Computed values

Q: What does WC give for Pb$_{\mathrm{Ga}}$ in BaGaTaO$_{5}$ (C2/c) (1 of 4 replaced)?
A: The total spin magnetic moment of the cell is 0.998 Bohr magnetons and the largest single-site spin moment (m$_{max}$) is 0.169 Bohr magnetons.

Task: estimate the GGA-PBEsol result for KLaSSe (R3m).
Answer: elastic stiffness constant C$_{13}$ 21.81 GPa, elastic stiffness constant C$_{33}$ 51.79 GPa, elastic stiffness constant C$_{44}$ 21.00 GPa, Hill-averaged Poisson ratio 0.253, polycrystalline P-wave velocity 4.057 km/s and S-wave velocity of the polycrystalline material 2.334 km/s

Q: What does MACE-MPA-0 (machine-learned potential) give for Ag2LiPO4 (I-4)?
A: The average volume per atom is 13.0 Å3/atom.

Task: estimate the r²SCAN result for Zn$_{\mathrm{i}}$[0] in Ba$_{4}$Zn$_{4}$N (I4/mmm) (supercell size: 36 atoms).
Answer: displacement d$_{max}$ of the most displaced host atom 0.893 Å

Q: What does r²SCAN give for the (100) surface of BaPd2InAl (P4/nmm) (4.6 Å film)?
A: The surface energy σ is 0.74 J/m2.

Task: estimate the HSE result for the SrPdAgSi$_{2}$ (100) surface (I-4m2) (slab thickness = 6.5 Å).
Answer: theoretical bandgap energy 0.00 eV

Task: estimate the GGA-PBEsol result for the (11-20) surface of InGa4As3Sb2 (R3m) (6.3 Å film).
Answer: surface energy σ 0.59 J/m2

Q: What does SG4 give for Sb substituting for Si (next to 6 Si) in GeSi7 (R-3m) (1 in 28)?
A: The DOS near E$_{F}$ (about ±0.4 eV) is 0.448 states/eV per atom.

Q: What does HSE06+D3 give for a sheet of CdI$_{2}$ (R-3m) (4L)?
A: The mean distance to the closest neighbouring atom is 3.001 Å, the separation of the outermost nuclei along the surface normal is 24.43 Å and the average spacing between neighboring layers is 7.003 Å.

Q: What does PBEsol+SOC give for a (001) film of HfAg (t ≈ 13 Å, outermost Hf atoms replaced with Ti)?
A: The WF is 3.76 eV.

Task: estimate the GGA-PBEsol result for P$_{\mathrm{Ge}}$ in GeBiTe$_{3}$ (P-1) (1 of 6 replaced).
Answer: unit-cell edge length a 4.230 Å, b 6.078 Å, c 11.94 Å, average nearest-neighbor distance at the 6-coordinate dopant site 2.878 Å and volumetric strain based on volume per atom 0.160 %

Q: What does RS-DDH give for Na$_{4}$Se$_{3}$S (P3m1)?
A: The theoretical bandgap energy is 1.82 eV.

Task: estimate the GGA-PBEsol result for Ti6C3N2 (C2/m).
Answer: DOS near E$_{F}$ (about ±0.4 eV) 0.351 states/eV per atom

Q: What does HSE give for V$_{\mathrm{O}}$[0] (site 1 of 5) in Ba$_{2}$OsHO$_{6}$ (Cm) (supercell size: 30 atoms) (remark: not the ground state; doubtful)?
A: The theoretical width of the largest electronic gap close to E$_{F}$ is 1.408 eV.

Task: estimate the HSE result for the La$_{3}$CoGa$_{3}$Ge$_{2}$ (10-10) surface (P-62m) (slab thickness = 18.6 Å).
Answer: theoretical bandgap energy 0.00 eV

Task: estimate the r2SCAN+rVV10 result for the (001) surface of CaPbO3 (Pnma) (11.3 Å film).
Answer: ionization potential (IP) 6.26 eV